Computed values

Within vdW-DF-cx, tetragonal RhTi is found to have a ΔH_f of -0.74 eV per atom. Measurements on RhTi (phase not stated) find a formation enthalpy of -143 kJ/mol (calorimetry at 1400 K, high-temperature mixing calorimetry).
Within vdW-DF2, Ba2V2Te2O11 in P21/m is found to have a ΔH_f of -2.45 eV per atom.